Calculated properties

| crystal | system | theory | remark | log10 of the backward rate constant in site⁻¹ s⁻¹ at 300 °C and unit coverages |
|---|---|---|---|---|
| HI* → H* + I* on CO-precovered Ir(111) (7.8 CO/nm²) | supercell area of 1.03 nm² | harmonic transition-state theory on r2SCAN+rVV10//rev-vdW-DF2 | the same calculation in rev-vdW-DF2 missed its lab check on clean surfaces' barriers; the layer rearranges into a higher form than its reference, and a lower one may exist; the saddle is mainly another motion than the bond's breaking | -2.6 |
| reaction MoCp(CO)(NO)* → MoCp(NO)* + CO* on Mo(111) | - | harmonic transition-state theory on optB88-vdW//rev-vdW-DF2 | the same calculation in rev-vdW-DF2 missed its lab check on barriers; further bonds break past the saddle | 12.1 |